[PBEsol] CuZn (R-3m, No. 166), Mg-for-Zn substitution, substituted fraction x = 1/16: electronic DOS in a window of about ±0.4 eV centered on the Fermi energy = 0.275 states/eV per atom
[LDA (VWN)] CrSi2-type tantalum digermanide: electronic DOS in a window of about ±0.4 eV centered on the Fermi energy = 0.339 states/eV per atom
[r2SCAN] Zn2SSe (P3m1), In substituting for Zn (next to 1 S and 3 Se), 1 in 18 (remark: doubtful: the moment doesn't fit the electron count, so bands are partly filled on this k-mesh): net μ_spin per cell = 0.744 μ_B, maximum local spin moment = 0.196 μ_B
[PBE] Ga2AlPAs2 (P3m1, No. 156) (remark: doubtful): mean high-frequency relative permittivity = 11.96
[PBEsol] TiIrSi2 (Pmn2_1, No. 31): formation energy per atom = -0.66 eV per atom
[MACE-MPA-0+D3(BJ) (machine-learned potential)] ilmenite-type calcium metastannate: formation energy per atom = -2.54 eV per atom
[LDA] In (indium metal) (I4/mmm, No. 139), (100) surface plane, 10.1 Å slab: workfunction = 4.02 eV [experiment: In (tetragonal, In type, I4/mmm): work function 4.08 eV]
[r2SCAN+D3(BJ)] γ-indium(II) selenide (R3m, No. 160): calculated max. energy gap near E_F = 0.854 eV, calculated HOMO-LUMO energy gap ΔE_HL = 0.854 eV [experiment: band gap 1.29 eV (γ)]